At the r²SCAN on HSE06 geometries level, an Y-for-Al substitution in wurtzite aluminum nitride (charge +1, spin 1/2, about Cs symmetry, nucleus: N with 3 Al at 1.85 to 1.88 Å and 1 Y at 2.14 Å, 3.68 Å from the atom with the most spin, mean of 2 alike) shows a quadrupole coupling eQVzz/h of ¹⁴N of -0.92 MHz and a net spin on the atom (in its Voronoi cell) of 0.041 electrons.